a MoCl5 adsorbate on Si-terminated Mo3Si(110) bearing 5.2 I atoms nm⁻² (supercell area of 1.35 nm²) was studied in optB88-vdW//rev-vdW-DF2 (remark: the same calculation in rev-vdW-DF2 missed its lab check on clean surfaces; an adsorbed state may be short-lived), where its surface binding energy of the adsorbate, Eb (negative if bound) equals -1.86 eV.
Within RPBE-D3//r2SCAN+rVV10, HBr adsorbed on Ge(100)-(2×1) with one OH and one H per dimer, all OH on the same side of the row (associative (non-dissociative) adsorption at 0.78 nm⁻²) (remark: not checked against measurements; at best metastable, as a reacted form is lower in r2SCAN+rVV10) is found to have an adsorption energy, negative when adsorption is favourable of -0.28 eV.
Within HSE06-D3//r2SCAN+rVV10, WOCl4 on an isolated monolayer of MoS2 (associative (non-dissociative) adsorption at 0.72 nm⁻²) (remark: not checked against measurements) is found to have an adsorption energy, negative when adsorption is favourable of -0.93 eV.
Within rev-vdW-DF2, MoF5 on Si-terminated Mo5Si3(110) (remark: this method missed its lab check; some starts fell apart, so it may be short-lived) is found to have a surface binding energy of the adsorbate, Eb (negative if bound) of -2.60 eV and a formation energy, ΔE_form, using solid Mo, HF gas and H2 gas as references of -3.22 eV.